DFT results

Task: estimate the r2SCAN+D3(BJ) result for TaNbMoS5Se (P1).
Answer: near-Fermi-level density of states (DOS, window half-width ≈ 0.4 eV) 0.580 states/eV per atom, Hill-averaged shear modulus GH 34.34 GPa, modulus of elasticity (Hill average) 84.98 GPa, enthalpy of mixing ΔH_mix from the Cm end members Ta2MoS5Se and Nb2MoS5Se -0.372 meV atom⁻¹ and Poisson's ratio (Hill) 0.237

Task: estimate the GGA-PBEsol result for Zr2IrNi3Si4 (P-4m2).
Answer: near-Fermi-level density of states (DOS, window half-width ≈ 0.4 eV) 0.417 states/eV per atom

Task: estimate the r2SCAN+SOC result for the neutral nitrogen vacancy (next to 3 Ta and 3 W) in Ta2WN3 (P-6m2) (24-atom cell).
Answer: near-Fermi-level density of states (DOS, window half-width ≈ 0.4 eV) 0.226 states/eV per atom

Q: What does r2SCAN+rVV10 give for hafnium on the scandium site in LaScNi4 (F-43m) (1 in 4)?
A: The near-Fermi-level density of states (DOS, window half-width ≈ 0.4 eV) is 0.649 states/eV per atom.

Task: estimate the HSE12s result for TaMo3Se7Te (Cm).
Answer: near-Fermi-level density of states (DOS, window half-width ≈ 0.4 eV) 0.282 states/eV per atom

Q: What does vdW-DF give for Y4Au5In (P4/mmm)?
A: The near-Fermi-level density of states (DOS, window half-width ≈ 0.4 eV) is 0.626 states/eV per atom.

Task: estimate the r2SCAN+SOC result for LiNb4O6 (Pmmm).
Answer: near-Fermi-level density of states (DOS, window half-width ≈ 0.4 eV) 0.246 states/eV per atom

Task: estimate the GAM result for nickel on the germanium site in tungsten digermanide (WGe2) (I4/mmm) (25% Ni).
Answer: near-Fermi-level density of states (DOS, window half-width ≈ 0.4 eV) 0.846 states/eV per atom

Q: What does r2SCAN+rVV10 give for antimony on the tellurium site (3-fold site) in LaMnOTe2 (C2/m) (1 in 12) (remark: not the ground state)?
A: The near-Fermi-level density of states (DOS, window half-width ≈ 0.4 eV) is 0.214 states/eV per atom, the net spin magnetisation per cell is 23.64 Bohr magnetons and the maximum site-projected spin moment is 4.117 Bohr magnetons.

Task: estimate the GGA-PBEsol result for the neutral tin vacancy (9-fold site) in Y3NiSn5 (P31m) (27-atom cell).
Answer: near-Fermi-level density of states (DOS, window half-width ≈ 0.4 eV) 0.605 states/eV per atom

Task: estimate the LDA result for rhenium on the iron site in iron monosilicide (FeSi) (Pm-3m) (1 in 16).
Answer: near-Fermi-level density of states (DOS, window half-width ≈ 0.4 eV) 0.306 states/eV per atom

Q: What does vdW-DF-cx give for arsenic on the silicon site (site 4 of 11) in Si11C (P3m1) (2.27% As)?
A: The near-Fermi-level density of states (DOS, window half-width ≈ 0.4 eV) is 0.117 states/eV per atom.

Task: estimate the r2SCAN+rVV10 result for NbMo2Se2Te4 (P3m1).
Answer: near-Fermi-level density of states (DOS, window half-width ≈ 0.4 eV) 0.491 states/eV per atom

Q: What does r²SCAN give for zirconium on the iron site in iron monoboride (FeB) (Cmcm) (1 in 12)?
A: The near-Fermi-level density of states (DOS, window half-width ≈ 0.4 eV) is 0.475 states/eV per atom, the spin polarisation near the Fermi level is -29.70 %, the net spin magnetisation per cell is 22.46 Bohr magnetons and the maximum site-projected spin moment is 2.209 Bohr magnetons.

Q: What does HSE06 give for arsenic on the bismuth site in Sc2BiO2 (I4/mmm) (1 in 5)?
A: The near-Fermi-level density of states (DOS, window half-width ≈ 0.4 eV) is 0.111 states/eV per atom.

Q: What does HSE06 give for the neutral copper vacancy (site 3 of 3) in Ba2Cu4GeSb3 (P-4m2) (30-atom cell)?
A: The near-Fermi-level density of states (DOS, window half-width ≈ 0.4 eV) is 0.305 states/eV per atom.